{"compound": "Zr5NiSb3", "space_group": "P63/mcm, No. 193", "system": "(11-20) surface plane, top layer Zr, then 2 Sb", "method": "r²SCAN", "outward shift δz of outer Zr atoms with respect to mid-slab [Å]": -0.46}
{"compound": "K2Na4Be2O5", "space_group": "P42/mnm", "system": "interstitial O", "method": "r2SCAN with HSE06 band edges", "remark": "further charges may be stable", "emission bandwidth at 300 K for hole capture by a center of charge -2 [eV]": 0.54}
{"compound": "GaAl3N4", "space_group": "P-43m", "system": "Mg on Ga's site", "method": "r2SCAN with HSE06 band edges", "remark": "further charges may be stable", "E(0/-) - E_VBM [eV]": 1.13, "E_CBM - E(0/-) [eV]": 3.50}
{"compound": "ordered Sr0.75Ca0.25O", "space_group": "Cmmm, No. 65", "system": "(010) surface plane, top layer SrCaO2, then Sr2O2, from the bulk band edges", "method": "r²SCAN", "ionization potential (IP) [eV]": 4.2}
{"compound": "Y3ScO6", "space_group": "Ia-3, No. 206", "system": "neutral Sc-site vacancy (V_Sc), Sc-rich", "method": "r²SCAN", "defect formation energy (no ionic relaxation) [eV]": 15.76, "net moment change [Bohr magnetons]": 1}
{"compound": "SrBi2Ta2O9", "space_group": "Aea2, No. 41", "system": "(010) surface plane, top layer 2 O, then Ta, from the bulk band edges", "method": "HSE", "CBM depth below vacuum [eV]": 3.9, "measured": "SrBi2Ta2O9 (Cmc21): electron affinity = 3.4 eV (film, XPS)"}
{"compound": "WO2Cl2", "space_group": "Pmc21, No. 26", "system": "S incorporated on the Cl sublattice (S_Cl)", "method": "HSE", "remark": "further charges may be stable", "E(3+/+) - E_VBM [eV]": 1.62, "E_CBM - E(3+/+) [eV]": 1.58, "E(+/-) - E_VBM [eV]": 2.15, "E_CBM - E(+/-) [eV]": 1.05}
{"compound": "diamond cubic Si", "space_group": "Fd-3m", "system": "N on Si's site next to interstitial Ni", "method": "HSE", "remark": "the host may rearrange around N_Si–Ni_i(-1); shallow levels aren't counted", "lowest stable net charge [e]": -1}
{"compound": "ordered MgTe0.2Se0.8", "space_group": "I-4m2, No. 119", "system": "(001) surface plane, top layer half a plane of Mg, then Se, Mg, Se, Mg, Se, Mg and Se, from the bulk band edges", "method": "r2SCAN+rVV10", "CBM depth below vacuum [eV]": 3.0}
{"compound": "Y3ScAl8", "space_group": "R3m, No. 160", "system": "(10-11) surface plane, top layer half a plane of Al, then Y, 3 Al, Y, Al and Sc and, on the other side, top layer half a plane of Al, then Y, 3 Al and Sc", "method": "r²SCAN", "average surface formation energy [J/m2]": 1.39, "azimuthally averaged mean surface stress (tensile > 0) [N/m]": 1.5}
{"compound": "CuGeAsS", "space_group": "R3m, No. 160", "system": "As on the S site (As_S)", "method": "r2SCAN with HSE06 band edges", "unpaired electron number in the q = 0 state": 1, "unpaired electron number in the q = -1 state": 0.00}
{"compound": "TiPo", "space_group": "P63/mmc", "system": "(0001) surface, ending in half a plane of Po over Ti", "method": "r²SCAN", "magnetic moment within the atomic spheres of the uppermost Ti atoms [Bohr magnetons]": 0.45}